Task: estimate the r²SCAN+rVV10 result for Mg2ThTe4 (space group Pnma).
Answer: net magnetic moment 0.00 μB/atom

Q: What does DFT-r2SCAN give for Ti33Ge2Si13 (space group F222)?
A: The net magnetic moment is 0.00 μB/atom.

Task: estimate the DFT-r2SCAN result for Nb4CrSi3 (space group I4/mcm).
Answer: net magnetic moment 0.00 μB/atom

Task: estimate the DFT-r2SCAN result for BaZrO2Te (space group P4mm).
Answer: net magnetic moment 0.00 μB/atom

Q: What does r²SCAN+rVV10 give for InS (space group I4/mcm)?
A: The net magnetic moment is 0.00 μB/atom.

Task: estimate the r²SCAN+rVV10 result for MgInGaTe4 (space group I-4).
Answer: net magnetic moment 0.00 μB/atom

Q: What does DFT-r2SCAN give for CsTa2Se4 (space group Pmm2)?
A: The net magnetic moment is 0.00 μB/atom.

Q: What does r²SCAN+rVV10 give for In27Bi25O (space group P1)?
A: The net magnetic moment is 0.00 μB/atom.